First-principles data

DFT (r2SCAN) gives substitutional Sb on an Si site at the coincidence interface between tetragonal WSi₂(110) and Si-terminated cubic 3C-SiC(111) (substituting on the most compressed Si site, one solute atom per 0.71 nm², matched at 4:9 surface cells, rotated by 0.2°, SiC strained by -1.7% and -2.5%) (remark: not checked against measurements; an idealized interface, with no sites tried inside the SiC) a ΔE_seg from a substitutional site in bulk WSi₂ (negative = attractive) of -0.35 eV.